Computed values

We ran r²SCAN on Ti2FeN (P4/nmm) (remark: the magnetic order is undecided) and found that its net spin moment is 0.5 Bohr magnetons per atom.
We ran r²SCAN on Cu3Ni3Te (C2/m, No. 12) (remark: the magnetic order is undecided) and found that its net spin moment is 0.1 Bohr magnetons per atom.
We ran r²SCAN on Ta2Au2Ge (Cmcm) and found that its net spin moment is 0.0 Bohr magnetons per atom.
When CPt3 (P-3, No. 147) is calculated with r²SCAN (remark: the magnetic order is undecided), the net spin moment is 0.2 Bohr magnetons per atom.
When TiSi2O5 (P1) is calculated with r²SCAN+U (remark: the magnetic order is undecided), the net spin moment is 0.1 Bohr magnetons per atom.
When Pm3TlN (Pm-3m) is calculated with r²SCAN+rVV10 (remark: 4f moments left out), the net spin moment is 0.0 Bohr magnetons per atom.
When Se4Ti3 (P6_3/m, No. 176) is calculated with r²SCAN, the net spin moment is 0.0 Bohr magnetons per atom.
We ran r²SCAN on HfRh2Sn2 (Pmmn, No. 59) and found that its net spin moment is 0.0 Bohr magnetons per atom.
We ran r²SCAN on Sc3S4 (Fd-3m) (remark: the magnetic order is undecided) and found that its net spin moment is 0.1 Bohr magnetons per atom.
When As3In4Li (R-3m, No. 166) is calculated with r²SCAN+rVV10, the net spin moment is 0.0 Bohr magnetons per atom.
When Y2TaS5 (P21/m) is calculated with r²SCAN+rVV10, the net spin moment is 0.0 Bohr magnetons per atom.
When Mn3P4Y2 (P2_1/m, No. 11) is calculated with r²SCAN+rVV10, the net spin moment is 0.0 Bohr magnetons per atom.
When CuMgAlTe3 (C2221) is calculated with r²SCAN+rVV10, the net spin moment is 0.0 Bohr magnetons per atom.
When BrCNa2 (Immm, No. 71) is calculated with r²SCAN, the net spin moment is 0.0 Bohr magnetons per atom.
When CaCu4Mg (F-43m, No. 216) is calculated with revTPSS, the net spin moment is 0.0 Bohr magnetons per atom.
When LiN4Si2Ta (P6_3/mmc, No. 194) is calculated with r²SCAN, the net spin moment is 0.0 Bohr magnetons per atom.
We ran r²SCAN on Ba2F7In (P2_12_12_1, No. 19) and found that its net spin moment is 0.0 Bohr magnetons per atom.
When Cs2F6FeTl (Fm-3m, No. 225) is calculated with r²SCAN+U, the net spin moment is 0.0 Bohr magnetons per atom.
We ran r²SCAN on PdRu3 (R-3m, No. 166) (remark: the magnetic order is undecided) and found that its net spin moment is 0.1 Bohr magnetons per atom.
We ran HSE on O6TcTi2 (Pnnm, No. 58) and found that its net spin moment is 0.0 Bohr magnetons per atom.
We ran r²SCAN on Hg3BeS4 (Pmn21) and found that its net spin moment is 0.0 Bohr magnetons per atom.
When BMoO6Y (P2_1, No. 4) is calculated with r²SCAN, the net spin moment is 0.0 Bohr magnetons per atom.
When At4CsRb2Tl (P4/mmm, No. 123) is calculated with r²SCAN+rVV10, the net spin moment is 0.0 Bohr magnetons per atom.
We ran r²SCAN+U+rVV10 on Co2NiO6Sn (Pc, No. 7) and found that its net spin moment is 0.0 Bohr magnetons per atom.